Simulation summary

Calculations on rhombohedral Ag3 Li1 S2 (R-3m) with DFT (r2SCAN) (remark: doubtful: it relaxed to a cell whose proportions differ from the given one's by over 8%; without LO-TO splitting) yield a top zone-centre optical mode of 566 cm^-1.
Calculations on MoSi2-type Ti2Pd (I4/mmm) with PET-OMAD-S (machine-learned potential) (remark: without LO-TO splitting) yield a top zone-centre optical mode of 310 cm^-1.